DFT results

| formula | space group | system | theory | result |
|---|---|---|---|---|
| Eu2Br5 | P21/m | - | HSE | computed bandgap 0.00 eV |
| (001)-oriented Gd₂Ni₂Zn surface | P4/mbm | slab: large | r²SCAN | Ead of H using r²SCAN -0.85 eV; Ead of S using r²SCAN -3.82 eV; E_ads(H) − E_ads(S) (r2SCAN) 2.97 eV |
| AlB2-type TiB2 | P6/mmm | (10-11) surface | BEEF-vdW, on RPBE's structures | energy of adsorption Ead of hydrogen at the BEEF-vdW level -0.86 eV |
| BiInTe | Pnma | - | r2SCAN+rVV10 | average volume per atom 34.7 Å^3/atom |
| (110)-oriented Cu₂HgSSnTe₃ surface | Cm | - | r2SCAN+rVV10 | γ_surf 0.46 J m-2 |
| ZnRe2O8 | P-3m1 | (0001) surface | band alignment in G0W0 (on r2SCAN's bands) | G0W0 ionization potential 10.60 eV; E_vac − E_CBM (G0W0, most stable face) 3.75 eV |
| (101̄4)-oriented B₃₆Sc₁₇Sr surface | R3̄m | - | r²SCAN | γ_surf 2.79 J m-2 |
| Fe₃Zr | P4̄m2 | - | r²SCAN | magnetization M 1.56 μ_B/atom |